crystal & symmetry & case & theory & remark & result \\
\hline
CH$_{3}$CH(CH$_{3}$)OH(ads) on W(110) & - & - & r2SCAN+rVV10//rev-vdW-DF2 & the same calculation in rev-vdW-DF2 missed its lab check & adsorption energy (negative if bound) -1.21 eV; formation energy (against CH4(g), H2O(g) and H2(g)) 1.17 eV \\
reaction Al(dmap)I* → AlI* + dmap* on Al-terminated θ-CuAl2(001) & - & dmap: 1-dimethylamino-2-propoxide & optB88-vdW//rev-vdW-DF2 & this method puts whole depositions too far uphill & reaction energy (each species adsorbed separately) 0.37 eV \\
a-In–Ga–Zn–O with cation ratio In:Ga:Zn = 5:1:6 & - & O atom (bonded to 1 In and 3 Zn; 3.71 Å from the defect) at interstitial H (charge +1; as a hydroxyl; nearest metals In at 2.5 Å, In at 2.7 Å, In at 2.7 Å, Zn at 2.8 Å and Zn at 3.0 Å) & r²SCAN & not checked against measurements; a learned potential made the glass; without the cell's charged background, about 0.2 eV higher per unit of positive charge; with the core hole its sign may differ & initial-state O 1s binding-energy shift (relative to its element's mean in the defect-free film) 0.27 eV; initial-state O 1s binding-energy shift (relative to the same atom without the defect) -0.14 eV \\
cobalt disilicide (CoSi$_{2}$) & Fm$\bar{3}$m, #225 & C1 (fluorite) structure, balanced biaxial tensile strain in (100), out-of-plane lattice spacing relaxed & r²SCAN & - & biaxial modulus (at small strain) 230 GPa \\
H-transfer step from adsorbed CH$_{3}$CH$_{2}$CH$_{2}$CH$_{2}$ to the Co(0001) surface, CH$_{3}$CH$_{2}$CH$_{2}$CH$_{2}$* → CH$_{3}$CH$_{2}$CH$_{2}$CH* + H* & - & - & optB88-vdW//rev-vdW-DF2 & the same calculation in rev-vdW-DF2 missed its lab check & activation barrier from the adsorbed reactant 0.52 eV \\
a-In–Ga–Zn–O with cation ratio In:Ga:Zn = 10:1:1 & - & O atom (bonded to 3 In at 2.00 to 2.18 Å), sample 1, generated by quenching, no defect introduced & r²SCAN & such values missed their lab check; a learned potential made the glass & quadrupole coupling C_Q of ¹⁷O 3.79 MHz; field-gradient asymmetry η 0.16 \\
bixbyite In2O3 & Ia-3 & interstitial O, net spin 0 μB at charge +2 and 1 μB at charge +1, in a metastable form at charge +2 & r²SCAN & one vibration describes it poorly; one charge would lose its carrier to a band; from an extrapolated curve; such values missed their lab check & Huang Rhys factor (charge +2, from the geometry of charge +1) 22; Huang Rhys factor (charge +1, from the geometry of charge +2) 110 \\
gas-phase reaction AuMe3(vtms) → AuMe3 + SiMe3(vinyl) & - & vtms: vinyltrimethylsilane & PBE0-D3(BJ) & this method missed its lab check & bond dissociation enthalpy at 298 K 88.6 kJ/mol; reaction entropy at 298 K and 1 bar 203 J/(mol K) \\
the gas-phase dissociative electron attachment e⁻ + Hf(tBu)Cl3 → Hf(tBu)Cl2 + Cl⁻ & - & - & r2SCAN-D4//ωB97X-D3(BJ) & not checked against measurements & thermochemical threshold energy at 0 K 1.81 eV \\
HI adsorbed on Mo(110) with an Cl precoverage of 8.9 nm⁻² & - & surface cell area 1.12 nm² & rev-vdW-DF2 & - & I-H bond length within the adsorbate 1.63 Å \\
P42/nmc tetragonal Hf$_{0.5}$Zr$_{0.5}$O$_{2}$, Al on 6.25% of cation sites, compensating O vacancies on 1.56% of O sites & - & lattice-matched to the polar phase's (001) plane under -3% biaxial strain, own minimum-energy orientation, cation disorder from a single Hf$_{15}$Zr$_{15}$Al$_{2}$O$_{63}$ SQS & r2SCAN+rVV10 & this method missed its lab check; the tetragonal cell is distorted, and is tetragonal only on average & mean static permittivity (at fixed strain) 30.5; static permittivity normal to the film (at fixed strain, with its fourfold axis along the film's normal) 18.1; lowest principal static permittivity (at fixed strain) 18.1; middle principal static permittivity (at fixed strain) 34.7; highest principal static permittivity (at fixed strain) 38.8 \\
the reaction NH* + O* → OH* + N* on Ir(211) & - & - & rev-vdW-DF2 & this method missed its lab check & activation barrier from the separately adsorbed reactants 1.08 eV \\
anatase TiO2 & I41/amd & Cu on Ti's site, in its lowest form at each charge & HSE06 & the supercell may bias an open shell's anisotropy; not checked against measurements & lowest principal value of the elastic dipole (positive if it expands the crystal) (charge -2, Fermi level at the valence band top) 2.7 eV; middle principal value of the elastic dipole (positive if it expands the crystal) (charge -2, Fermi level at the valence band top) 6.8 eV; highest principal value of the elastic dipole (positive if it expands the crystal) (charge -2, Fermi level at the valence band top) 6.8 eV \\
melt-quenched amorphous InGaZnO$_{4}$ (quench rate 270 K/ps) & - & In atom (bonded to 5 O; 3.92 Å from the defect) at an O vacancy (charge 0; the missing O was bonded to 2 In and 1 Zn; nearest metals Zn at 1.7 Å, In at 1.9 Å, In at 2.4 Å, Zn at 2.9 Å and Zn at 3.1 Å) & LAK on r2SCAN geometries & such values missed their lab check, which had only other elements; a learned potential made the glass & quadrupole coupling C_Q of ¹¹⁵In -199 MHz \\
interstitial H near the orthorhombic Hf$_{0.5}$Zr$_{0.5}$O$_{2}$(100)/amorphous SiO$_{2}$ interface & - & 2.8 Å into the amorphous SiO2 from interface 2, bonded to 1 O at charge +1, bonded to 1 Si + 1 Zr at charge -1, Fermi level at the VBM of orthorhombic Hf0.5Zr0.5O2, against H2 molecules & r²SCAN & one site in one model; not checked against measurements & formation energy (charge 0) 2.24 eV \\
interstitial H near the interface of amorphous Al2O3 on amorphous SiO2 & - & 3.6 Å into the amorphous SiO2 from interface 2, bonded to 1 O at charge +1, bonded to 1 Si at charge -1 & HSE06 & one site in one model; this method missed its lab check & isotropic H-1 hyperfine coupling of the atom with the most spin (charge state 0) 1456.5 MHz \\
a 5-layer stack of GaSe in AbbA BccB CaaC AbbA BccB stacking & - & sites lettered from the bottom, anions in capitals & r2SCAN+rVV10 & - & lattice constant (fixed at the lone layer's) 3.751 Å \\
V_O + 2 H near the a-Al$_{2}$O$_{3}$/a-InGa$_{3}$Zn$_{2}$O$_{8}$ interface & - & a-InGa$_{3}$Zn$_{2}$O$_{8}$ side of interface 2, d = 0.8 Å & HISS & one site in one model; a lower structure may be missing; the passivant doesn't stay bonded at the defect; not checked against measurements & binding energy (positive if bound) relative to 2 free H atoms (Fermi level at the VBM of amorphous InGa3Zn2O8) 12.14 eV; binding energy (positive if bound) relative to 2 free H atoms (Fermi level at mid-gap of amorphous InGa3Zn2O8) 8.33 eV \\
hydroxylated ($\bar{1}$11) surface of monoclinic ZrO$_{2}$, with 4.5 bridging OH groups per nm² & - & tricarbonyl(trimethylenemethane)ruthenium adsorbed on a full inhibitor layer of butanethiol (bound by BuSH + OH* → C4H9S* + H2O; 3.0 per nm²), supercell area 1.33 nm², p$_{gas}$ = 10 Pa & transition-state theory on ωB97M-V//r2SCAN+rVV10 & not checked against measurements; with estimated vibrations & log10 of the equilibrium fractional coverage by the intact molecule, ignoring reactions (250 °C) -4.7 \\
bare NiSi (010) substrate (Pnma axes, b < a, c) & - & Si atom (in C6H18N3Si; bonded to 3 N, and to Si of the surface) of reacted SiH(NMe2)3 (split into C6H18N3Si (on Si) and H (on Ni)), adsorbed at a surface density of 0.89 × 10¹⁴ per cm² & RPBE ΔSCF on r2SCAN+rVV10 geometries & not checked against measurements; the thin slab distorts; the surface is metastable, as it has a lower form; other products may be lower & core-level Si 2p3/2 binding-energy shift (relative to Si bonded to H and 3 N in gaseous SiH(NMe2)3, after adding the adsorbate-free surface's work function) -0.11 eV \\
gas-phase dissociation SbH(NHMe)2 → SbH(NHMe) + NHMe & - & - & ωB97M-V//ωB97X-D3(BJ) & not checked against measurements & bond dissociation energy at 0 K 2.42 eV \\
gaseous SiMe2(dmp) & - & name: (3-dimethylaminopropyl)dimethylsilicon & ωB97M-V//ωB97X-D3(BJ) & not checked against measurements & adiabatic electron affinity 0.98 eV \\
neutral complex [MoO$_{2}$(C$_{9}$H$_{6}$NO)(OH)(H$_{2}$O)] in water & - & distorted octahedral, singlet, ligand bound by 1 phenolic O and 1 ring N; ligand, in any protonation state: 8-hydroxyquinolinate & ωB97M-V/SMD//B3LYP-D4 with no outer waters & - & intrinsic atomic orbital charge on Mo 1.85 e; intrinsic atomic orbital charge on the 8-hydroxyquinolinate ligand -0.32 e; intrinsic atomic orbital charge on the hydroxide ligand -0.40 e; mean intrinsic atomic orbital charge per oxo ligand -0.62 e; intrinsic atomic orbital charge on the water ligand 0.11 e; intrinsic atomic orbital charge on the most positive H 0.433 e \\
amorphous SiO2 with 4.1 OH per nm² & - & C atom (in C6H16NSi; bonded to 3 H and C; one of 4 alike) of reacted SiH3(NiPr2) (split into C6H16NSi (on O) and H (on Si)), coverage 0.69 per nm² & PBEsol ΔSCF on r2SCAN+rVV10 geometries & not checked against measurements; one small patch, and a learned potential made the glass; the surface is metastable, as it has a lower form; other products may be lower & core-level C 1s binding-energy shift (relative to C bonded to 3 H and C in gaseous SiH3(NiPr2)) -0.26 eV \\
gas-phase addition of SiH$_{4}$ to OsO$_{4}$ to form OsH(O)$_{3}$(SiH$_{3}$O) & - & - & ωB97X-D3(BJ) & a species has a lower, rearranged form & Hirshfeld charge on the Os in the product 0.86 e; Hirshfeld charge on the Si in the product 0.38 e \\
a-In–Ga–Zn–O with cation ratio In:Ga:Zn = 5:1:3 & - & Zn atom (bonded to 5 O; 3.86 Å from the defect) at an O vacancy holding two H (charge 0; as two H on metals; the missing O was bonded to 3 In and 1 Ga; nearest metals Ga at 1.9 Å, In at 2.3 Å, In at 2.3 Å, In at 2.4 Å and In at 3.5 Å) & HSE06 on r2SCAN geometries & such values missed their lab check; a learned potential made the glass & quadrupole coupling C_Q of ⁶⁷Zn -7.0 MHz \\
dicobalt hexacarbonyl tert-butylacetylene adsorbed on Si(110), with one H on each top Si atom & - & coverage 0.60 per nm², intact & rev-vdW-DF2//r2SCAN+rVV10 & not checked against measurements & adsorption energy (negative if bound) -0.66 eV \\
monoclinic HfO$_{2}$(001) with a bridging hydroxyl coverage of 7.6 OH/nm² & - & reaction O-H* + O-MoO2Cl* → (O)2MoO2* + HCl (later ligand exchange; following O-H* + MoO2Cl2 → O-MoO2Cl* + HCl; the grafted Mo is bonded to two O and one OH of the surface), 1.06 nm² surface cell & rev-vdW-DF2//r2SCAN+rVV10 & not checked against measurements & reaction energy (to the separated products) 1.57 eV; reaction energy (to the separated products, at the best site found) 1.19 eV \\
TiO$_{2}$ in the rutile structure with Y on 2 of the Ti sites and 1 O site left vacant in 8 formula units & - & most stable arrangement found, (001)-oriented film, -2% in-plane biaxial strain, C2 symmetry, axes of the ideal rutile cell, a ≤ b & LDA & not checked against measurements; the cell is polar, so this may be a frozen ferroelectric's response; its symmetry isn't settled; undoped rutile TiO2 comes out much too soft; includes local shifts around the defects & ionic polarization from formal charges 10.9 μC/cm² \\
(dimethylamino)trimethylsilane adsorbed on clean Pt(111) & - & intact molecule, surface coverage 0.94 nm^-2 & rev-vdW-DF2 & the same calculation in r2SCAN+rVV10 missed its lab check & adsorption energy (negative if bound) -1.24 eV \\
reaction Ru(EtCp)(dmpd)* → Ru(dmpd)* + (EtCp)* on Ru(10-15) & - & dmpd: 2,4-dimethylpentadienyl & harmonic transition-state theory on rev-vdW-DF2 & this method missed its lab check on barriers; DFT didn't follow the whole path; an earlier saddle may be higher & log10 of the forward rate constant in s⁻¹ (200 °C) 13.0; log10 of the forward rate constant in s⁻¹ (300 °C) 13.1; log10 of the forward rate constant in s⁻¹ (400 °C) 13.1; log10 of the backward rate constant in s⁻¹ (300 °C, per site at unit coverages) -2.9; log10 of the reaction probability per collision from the gas (300 °C) 0.0 \\
Pt$_{5}$SnP & P4/mmm, #123 & r2SCAN-relaxed structure & LAK & the lattice has imaginary phonons at 295 K in one or more functionals & ballistic conductance per area (across the (001) plane) 0.523 ×10¹⁵ S/m²; ballistic conductance per area (across the (100) plane) 0.375 ×10¹⁵ S/m²; ballistic conductance per area (across the (110) plane) 0.415 ×10¹⁵ S/m²; ballistic conductance per area (across the (101) plane) 0.442 ×10¹⁵ S/m²; ballistic conductance per area (across the (111) plane) 0.438 ×10¹⁵ S/m² \\